According to r²SCAN, YNi₅B₂ (No. 71) has a DOS near EF (about ±0.4 eV) of 0.505 states/eV per atom. At the BLYP level, Sn substituting for Al in L12 TiAl3 (Pm-3m) (1 in 24) shows a DOS near EF (about ±0.4 eV) of 0.574 states/eV per atom.